First-principles data

We ran DFT (r2SCAN) on DyNi₁₂B₆ (R-3m, rhombohedral) and found that its colour parameter L* is 79, its a* (CIELAB colour) is 0.00, its color parameter b* is 7 and its chroma in the CIE L*a*b* colour space is 7.

When ZnAuTe₂ (I-42d, tetragonal) is calculated with r2SCAN+rVV10, the free-carrier plasma energy without interband screening is 3.58 eV, the lowest principal unscreened plasma frequency is 3.49 eV, the lowest plasmon energy ħω_pl is 1.87 eV, the transparency window width above the plasmon energy is 0.00 eV, the solar absorptivity of the opaque material is 57 % and the visible light transmittance of a 10 nm film is 84 %.

We ran hybrid DFT (HSE06) on Pb₂Cu(BO₃)₂ (P2₁/c, monoclinic) and found that its magnitude of the largest Cu magnetic moment within atomic spheres is 0.74 Bohr magnetons.

We ran r2SCAN+U on CaMg₃₀CrO₃₂ (P4/mmm, tetragonal) and found that its magnetic moment per atom is 0.06 μB/atom.